Formula	Symmetry	System	Theory	⟨d_NN⟩ [Å]	Distance between the top and bottom atomic planes of the slab [Å]	Minimum interatomic distance [Å]
FeCo	Imma, no. 74	(001) surface plane, film thickness 7.9 Å	PBEsol	2.388	6.045	2.348
Ga₃PAsSb	P3m1, no. 156	(112̄0) surface plane, film thickness 4.1 Å	PBE	2.414	3.054	2.316
Cr₂Ti₃N₅	C2/m, no. 12	(100) surface plane, film thickness 12.6 Å	PBEsol	1.982	11.44	1.863
Cu3Al	Pmmn	(100) surface, 8.5 Å film	PBE	2.578	6.489	2.567